Computed values

Formula, Symmetry, Theory, Remark, Result, experimental value
Sr2NiCu, No. 160, PBEsol+SOC, -, density of states within about 0.2 eV of the Fermi level 0.755 states/eV per atom, -
In2SnSb, No. 160, DFT-r2SCAN, -, "density of states within about 0.2 eV of the Fermi level 0.446 states/eV per atom; mean Fermi velocity 8.216 10⁵ m/s; Drude plasma energy (mean over directions) 6.158 eV; Drude plasma energy (in the basal plane) 5.026 eV; Drude plasma energy (along c) 7.953 eV; resistivity times mean free path, ρλ (mean over directions) 13.14 10⁻¹⁶ Ω m²", -
In4NP2Sb, No. 156, DFT-r2SCAN, -, density of states within about 0.2 eV of the Fermi level 0.091 states/eV per atom, -
Fe4Pd5, I4/mmm, mBEEF, -, density of states within about 0.2 eV of the Fermi level 0.861 states/eV per atom; spin polarisation near the Fermi level -69.10 %; largest spin moment on one atom 3.250 μB, -
Ti2Mo2C3, No. 12, HISS, -, density of states within about 0.2 eV of the Fermi level 0.275 states/eV per atom, -
Nb3Ru2Mo4, P-3m1, MS-PBEl, doubtful, density of states within about 0.2 eV of the Fermi level 0.919 states/eV per atom, -
MgZrZnSn, No. 47, r2SCAN+D3(BJ)-ATM, -, density of states within about 0.2 eV of the Fermi level 0.320 states/eV per atom; mean Fermi velocity 6.825 10⁵ m/s, -
FeB-type titanium monoboride, -, DFT-r2SCAN, -, density of states within about 0.2 eV of the Fermi level 0.461 states/eV per atom; shear modulus (Hill average) 201.6 GPa; Young's modulus (Hill average) 460.6 GPa; Poisson's ratio (Hill average) 0.142; longitudinal speed of sound in a polycrystal 10.27 km/s; transverse speed of sound in a polycrystal 6.631 km/s, Young's modulus 371 GPa